Calculated properties

Calculations on the scission of the Si-N bond of Si(NH2)2F-NHSiH3 (a Si3N4 model cluster) by HF2⁻ in aqueous solution (microsolvated by 6 extra waters, 1 mol/L etchant, associative route) with ωB97M-V/SMD//B3LYP-D4 (remark: this method missed its lab check) yield an electronic energy of the second transition state (formation of the Si–O bond) with respect to the isolated reactants of -38.6 kJ mol⁻¹, an electronic energy of the addition intermediate Int2 relative to the separated-reactant asymptote of -56.2 kJ mol⁻¹ and a ΔE‡ of TS3 for 2 H transfers, measured from the separated reactants of -45.8 kJ mol⁻¹. Calculations on the aqueous cleavage of the Si-Ge bond of SiH2-Ge on an edge of a ten-atom cage cut from silicon and capped with H, as on a (100) face, with Si elsewhere (a cluster model of SiGe) by HF2⁻ (microsolvated by 3 extra waters, 1 mol/L etchant, associative route) with ωB97M-V/SMD//B3LYP-D4 (remark: this method missed its lab check; no saddle was found, so a constrained structure stands in for it) yield a ΔE(TS2, Si–Ge cleavage) relative to separated reactants of 18.9 kJ mol⁻¹. With ωB97M-V/SMD//B3LYP-D4, we obtain for the aqueous cleavage of the Si-O bond of Si(GeH3)3-OH (a cluster model of SiGe) by HF with H3O⁺ (3 further explicit waters, etchant at 1 mol/L, its parts already together, associative path) (remark: this method missed its lab check; no saddle was found, so a constrained structure stands in for it) a ΔE(TS2, Si–O cleavage) relative to separated reactants of -18.9 kJ mol⁻¹.